GAM gives hexagonal Ca2RhIn3 (space group P63/mmc, #194) a density of states within about 0.4 eV of the Fermi level of 0.557 states/eV per atom.